Simulation summary

r2SCAN+rVV10 run on cubic Na3SbSe4 [#217] finished: lowest exciton binding energy including phonon screening = 0.0747 eV, ground-state exciton radius with lattice screening = 10.0 angstrom, phonon energy ħω below which 90% of the lattice screening arises = 33 meV, relative reduction in the lowest exciton's binding energy due to phonon screening = 48 %, binding energy of the direct exciton normalized to the energy of the highest-lying polar phonon modes = 2.26
r2SCAN+rVV10 run on Rb5Na3Te4 [#6] finished: lowest exciton binding energy including phonon screening = 0.0996 eV, ground-state exciton radius with lattice screening = 11.4 angstrom, phonon energy ħω below which 90% of the lattice screening arises = 21 meV, relative reduction in the lowest exciton's binding energy due to phonon screening = 42 %, binding energy of the direct exciton normalized to the energy of the highest-lying polar phonon modes = 4.63
r2SCAN run on Zn4PTe2I [#82] finished: lowest exciton binding energy including phonon screening = 0.0129 eV, ground-state exciton radius with lattice screening = 49.8 angstrom, relative reduction in the lowest exciton's binding energy due to phonon screening = 46 %, phonon energy ħω below which 90% of the lattice screening arises = 45 meV
r2SCAN+rVV10 run on RbNaTe [#189] finished: lowest exciton binding energy including phonon screening = 0.0783 eV, ground-state exciton radius with lattice screening = 13.2 angstrom, phonon energy ħω below which 90% of the lattice screening arises = 20 meV, relative reduction in the lowest exciton's binding energy due to phonon screening = 46 %, binding energy of the direct exciton normalized to the energy of the highest-lying polar phonon modes = 3.90
r2SCAN run on LiBS2 [#122] finished: lowest exciton binding energy including phonon screening = 0.0724 eV, ground-state exciton radius with lattice screening = 13.2 angstrom, phonon energy ħω below which 90% of the lattice screening arises = 91 meV, relative reduction in the lowest exciton's binding energy due to phonon screening = 40 %, binding energy of the direct exciton normalized to the energy of the highest-lying polar phonon modes = 0.80
r2SCAN+rVV10 run on Na2SnSe3 [#36] finished: lowest exciton binding energy including phonon screening = 0.0984 eV, ground-state exciton radius with lattice screening = 11.0 angstrom, phonon energy ħω below which 90% of the lattice screening arises = 35 meV, relative reduction in the lowest exciton's binding energy due to phonon screening = 37 %, binding energy of the direct exciton normalized to the energy of the highest-lying polar phonon modes = 2.84
r2SCAN+rVV10 run on RbGeBr3 [#160] finished: lowest exciton binding energy including phonon screening = 0.0028 eV, ground-state exciton radius with lattice screening = 100.9 angstrom, phonon energy ħω below which 90% of the lattice screening arises = 26 meV, relative reduction in the lowest exciton's binding energy due to phonon screening = 90 %, binding energy of the direct exciton normalized to the energy of the highest-lying polar phonon modes = 0.11
r2SCAN+rVV10 run on cubic CsK2Sb finished: lowest exciton binding energy including phonon screening = 0.0201 eV, ground-state exciton radius with lattice screening = 28.8 angstrom, relative reduction in the lowest exciton's binding energy due to phonon screening = 58 %, phonon energy ħω below which 90% of the lattice screening arises = 16 meV